Computed values

Ba₃Al₂TiO₈ (Cm), +0.5% biaxial strain in the (001) plane by WC -> computed band gap 2.3 eV
Hf3ZrN4 (I4/mmm) by PET-OMat-S (machine-learned potential) -> c44 103.4 GPa, Poisson's ratio (Voigt–Reuss–Hill average) 0.272, vL (polycrystal) 5.978 km/s, transverse sound velocity vt of the polycrystalline aggregate 3.345 km/s, elastic Debye temperature θD 487.3 K
GaAlB₂N₄ (Cm), -1% biaxial strain in the (100) plane by r2SCAN -> lattice constant a 10.55 Å, b 2.807 Å, lattice parameter c 4.965 Å, theoretical density 4.425 g/cc, average nearest-neighbor distance 1.662 Å, shortest Ga–neighbor distance in the first coordination shell 1.845 Å
Zr2MoN3 (P-3m1) by PBEsol -> computed band gap 0.0 eV